ThAg4La2Tl2Te8 (space group No. 12) was studied in r2SCAN meta-GGA, where its V/N equals 32.9 Å^3/atom.